| crystal | symmetry | method | bulk modulus [GPa] |
|---|---|---|---|
| Cu2Ge2Se3 | I213, no. 199 | r²SCAN+rVV10 | 50 |
| HfNi3 intermetallic | P63/mmc, no. 194 | r²SCAN | 200 |
| SrTiB2O6 | R-3, no. 148 | r²SCAN+rVV10 | 124 |
| germanium dibromide (GeBr2) | P-3m1, no. 164 | r²SCAN+D4 | 17 |